First-principles data

When Ti2TaRu6Al3 (P-3m1) is calculated with DFT (PBEsol) (remark: without LO-TO splitting), the ω_max(Γ) is 327 cm^-1.
We ran PET-OMat-S (machine-learned potential) on YHf5N6 (C2/m) (remark: without LO-TO splitting) and found that its ω_max(Γ) is 528 cm^-1.